Calculated properties

At the r²SCAN level, CuGa₃P₂Te₂ (P-4m2, No. 115) shows a volume per atom of 23.6 Å³/atom.
At the r²SCAN level, BaTa2O6 (P-31m) (+0.8% biaxial strain in the (0001) plane) shows a calculated minimum direct energy gap of 4.761 eV. Measurements on unstrained BaTa2O6 (tetragonal, P4/mbm) find a band gap of 3.8 eV.